DFT results

Mo3S5Se (R3)
functional: HSE06
calculated min. direct gap: 1.166 eV

KIrS2 (P-3m1)
functional: HSE06
compression modulus: 79 GPa